First-principles data

At the r2SCAN+D4 level, TaNbO2Br4 in #1 shows a theoretical Kane parameter E_p for the transition across the lowest direct bandgap of 0.00 eV.